rhombohedral Li7TaO6 [R3, no. 146], ε_biax = +1% in the (10-10) plane
functional: DFT-r2SCAN
remark: doubtful
CBM effective mass: 2.69 m0

ideal beta-cristobalite silicon(IV) oxide
functional: DFT-r2SCAN
lattice parameter along the a axis: 7.403 Å
mass per unit volume: 1.968 g/cm^3
⟨dNN⟩: 1.603 Å
lab value: a = 7.17 Å (β-cristobalite, cubic cell description), density = 2.2 g/cm³ (β-cristobalite (high), high-temperature phase)

monoclinic Ba2LaTaO6 [P21/c, no. 14], ε_biax = +1.2% in the (010) plane
functional: DFT-HSE06
calculated direct band gap: 5.152 eV
total energy per atom referenced to zero strain: 2.985 meV/atom
average of the two in-plane principal stresses (tension taken as positive): 2.599 GPa

cubic MgLa3Ru [Pm-3m, no. 221], ε_biax = +1% in the (001) plane
functional: DFT (LDA)
mean atomic volume: 32.0 Å3/atom

triclinic C9H5N [P-1, no. 2], ε_biax = +1.5% in the (001) plane
functional: LC-ωPBE
calculated direct band gap: 9.184 eV

monoclinic Bi4Sb2Te9 [Cm, no. 8]
functional: r2SCAN+D3(BJ)
CBM effective mass: 0.12 m0

IrRhSn4 [P4/mmm]
functional: PET-OMat-S (machine-learned potential)
polycrystalline shear modulus in the Voigt-Reuss-Hill approximation: 22.56 GPa
Young's modulus (Voigt–Reuss–Hill average): 63.07 GPa
elastic stiffness constant C11: 133.2 GPa
elastic stiffness constant C12: 90.44 GPa
elastic stiffness constant C13: 86.29 GPa
elastic stiffness constant C33: 135.5 GPa

tetragonal Cd4ZnSe5 [I-4, no. 82], ε_biax = -1.2% in the (001) plane
functional: DFT-HSE06
mean atomic volume: 27.5 Å3/atom

tetragonal Cd2GeTe4 [I-42m, no. 121]
functional: DD-r2SCANH
calculated direct band gap: 1.974 eV

LiH3NBr [P21]
functional: MACE-MPA-0+D3(BJ) (machine-learned potential)
remark: without LO-TO splitting
highest phonon wavenumber at q = 0 (without LO–TO splitting): 3495 cm⁻¹

rhombohedral KBe2BO3Cl2 [R32, no. 155]
functional: DFT-r2SCAN
heat of formation: -2.57 eV/atom

monoclinic Zr4PbSiN2 [P2/m, no. 10]
functional: DFT-r2SCAN
B0: 146 GPa